Computed values

[LAK on r2SCAN geometries] gallium zinc oxide (amorphous, 1 Ga per 1 Zn), Zn atom (bonded to 4 O at 1.91 to 2.14 Å), quenched, defect-free, sample ID 8 (remark: such values missed their lab check; a learned potential made the glass): quadrupole coupling C_Q of ⁶⁷Zn = 29.0 MHz
[r2SCAN with semicore states] amorphous Ga-Zn oxide (Ga:Zn = 1:5), Zn atom (bonded to 5 O at 1.94 to 2.32 Å), defect-free, quenched sample 3 (remark: such values missed their lab check; a learned potential made the glass): quadrupole coupling C_Q of ⁶⁷Zn = -21.5 MHz